First-principles data

* Mg3RhAg2, (101) film, about 9 Å thick (on the ordered crystal's own axes), with Cd for the outermost Ag: DFT (r2SCAN) (remark: doubtful) density of states within about 0.2 eV of the Fermi energy 0.412 states/eV per atom
* Sn$_3$Ge$_5$C$_2$ (Imm2, #44), (010) slab, thickness t = 7.7 Å: DFT (r2SCAN) mean nearest-neighbour distance 2.298 Å, slab thickness d between the centres of the outermost atoms 7.345 Å, shortest interatomic distance 1.929 Å
* rhombohedral Ni3Se2 (R32), (0001) surface, 14.2 Å film: PBEsol+DMFT largest local d moment surviving at long times in the paramagnet 0.250 μ_B, largest instantaneous d-shell magnetic moment 1.052 μ_B, mass enhancement factor 1.749
* Y$_5$CuGa$_4$ (P4/mmm, #123), (110) slab, thickness t = 4.9 Å: DFT (r2SCAN) mean nearest-neighbour distance 2.943 Å, slab thickness d between the centres of the outermost atoms 3.040 Å, shortest interatomic distance 2.710 Å
* AgCuSn (I4/mmm, #139), (100) slab, thickness t = 6.2 Å: DFT (r2SCAN) density of states within about 0.2 eV of the Fermi energy 0.385 states/eV per atom
* Hf$_5$Sb$_3$ (Fmmm, #69), neutral H interstitial (H$_{i}$), hafnium-rich, 32 atoms/cell: DFT-PBEsol defect formation enthalpy ΔH$_f$ -0.77 eV
* AgCu$_4$ (I4/mmm, #139), (110) slab, thickness t = 3.8 Å: DFT (r2SCAN) (remark: doubtful) density of states within about 0.2 eV of the Fermi energy 0.399 states/eV per atom
* Cd$_2$Zn$_3$S$_2$Te$_3$ (R3m, #160), (11$\bar{2}$0) slab, thickness t = 8.4 Å: vdW-DF-cx E$_{vac}$ − E$_{CBM}$ 3.72 eV
* Cd2SeS (P-4m2): Stillinger-Weber (force field) alloy formation enthalpy from the F$\bar{4}$3m parent compounds CdS and CdSe 5.056 meV atom⁻¹
* Zn$_2$SnSiP$_4$ (I$\bar{4}$, #82), Ge-on-P substitution (GeP), site fraction 1/16: DFT (r2SCAN) calculated maximum gap around the Fermi energy 0.952 eV, calculated HOMO-LUMO gap 0.000 eV
* TaRh$_2$Ni (I4/mmm, #139), (100) slab, thickness t = 7.7 Å: DFT (LDA) (remark: doubtful: it includes the strain energy of another functional's geometry) surface energy per unit area 2.87 J/m²
* Ta5Nb3C2N2 (P3m1): DFT (LDA) density of states within about 0.4 eV of the Fermi energy 0.382 states/eV per atom
* Ba$_{10}$AsP$_5$ (Amm2, #38): DFT (r2SCAN) density of states within about 0.4 eV of the Fermi energy 0.339 states/eV per atom
* LaBSiO$_5$ stillwellite (P3$_1$, #144), neutral He interstitial (He$_{i}$), 24-site supercell: DD-RSH-CAM (remark: doubtful: the cells may differ in a second way, such as a distortion that only some of them made, so their differences needn't come from the stated change) calculated maximum gap around the Fermi energy 9.540 eV, calculated HOMO-LUMO gap 9.540 eV
* Nb$_2$GaC (R$\bar{3}$m, #166): DFT (r2SCAN) a 3.148 Å, unit cell dimension c 20.41 Å, density ρ 7.607 g cm⁻³, mean nearest-neighbour distance 2.347 Å, shortest interatomic distance 2.178 Å [experiment: Nb2GaC (P63/mmc): density 7.73 g/cm³]
* Mo5Sb4 (I4/m), Pb substituting for Sb, 1 in 12: DFT-PBEsol density of states within about 0.4 eV of the Fermi energy 0.631 states/eV per atom
* Sc$_4$Rh$_2$CuZn (R$\bar{3}$m, #166), neutral vacancy on the Zn sublattice (VZn), relative to the pure elements, supercell of 32 atoms: BLYP (remark: doubtful: it includes the strain energy of another functional's geometry) defect formation enthalpy ΔH$_f$ 0.53 eV
* Ti$_2$GaSn$_3$ (Pm, #6): DFT-PBEsol volume per atom 19.2 Å³ per atom
* antiperovskite Yb$_3$PbO, Sc-on-Yb substitution (ScYb), Sc doping level: 8.33%: DFT (r2SCAN) (remark: doubtful: the average over energy may be far from the value at the Fermi level itself, and can even change the other way) density of states within about 0.4 eV of the Fermi energy 1.922 states/eV per atom
* fluorite-type PtSn2 (Fm-3m): DFT (r2SCAN) a 6.492 Å, density ρ 10.50 g cm⁻³, mean nearest-neighbour distance 2.811 Å, mean bond length at the Pt site for 8-fold coordination 2.811 Å [experiment: a = 6.426 Å (fluorite or antifluorite type)]
* Sr$_2$NF (Fd$\bar{3}$m, #227): DFT-PBEsol bulk modulus B$_0$ 62 GPa
* Au$_2$CuAg$_3$In$_8$ (P1, #1): DFT (r2SCAN) density of states within about 0.4 eV of the Fermi energy 0.365 states/eV per atom, alloy formation enthalpy from the C2/m parent compounds AuAg$_2$In$_4$ and AuCu$_2$In$_4$ 7.703 meV atom⁻¹
* LaIrPtSi2 (P4/nmm), (100) surface, 6.3 Å film: vdW-DF-cx WF 3.79 eV
* CsRbMn$_2$Br$_6$ (P$\bar{6}$m2, #187): DFT (r2SCAN) (remark: not the ground state) magnetic moment per atom 1.00 μ_B/atom